Calculated properties

Formula & Symmetry & Case & Method & γ_surf [J m-2] \\
\hline
Sc2La2SrO7(101) surface & I4/mmm, #139 & differently terminated & r²SCAN & 1.0 \\
LiGaGe-type LiBeSb & P63mc & (11-20) surface & r2SCAN+rVV10 & 0.8 \\